Compound & Space group & Case & Theory & Result \\
\hline
Mo2C & Pbcn & molybdenum-site beryllium (BeMo) & DFT (r2SCAN) & Bader charge of Be 1.49 e; magnetic moment of Be 0 μB; relaxation volume -4.5 Å³; shortest Be-C distance 1.93 Å \\
TiTaN2 & I41/amd & beryllium hopping between interstitial positions, an ordered alloy & DFT (r2SCAN) & Bader charge of Be (at the transition state) 1.62 e; magnetic moment of Be (at the transition state) 0 μB; relaxation volume (at the transition state) 11.9 Å³; shortest Be-N distance (at the transition state) 1.56 Å; shortest Be-Ti distance (at the transition state) 2.00 Å \\
Ta2N & P-31m & vacancy-mediated beryllium diffusion, on Ta's site, paired with a vacancy of Ta & DFT (r2SCAN) & Bader charge of Be (at the transition state) 1.28 e; magnetic moment of Be (at the transition state) 0 μB; relaxation volume (at the transition state) -2.5 Å³; shortest Be-N distance (at the transition state) 1.69 Å \\
TiSi & Pnma & beryllium in an interstitial position (Be_i) & DFT (r2SCAN) & Bader charge of Be 0.93 e; magnetic moment of Be 0 μB; relaxation volume 7.8 Å³; shortest Be-Ti distance 2.23 Å; shortest Be-Si distance 2.23 Å \\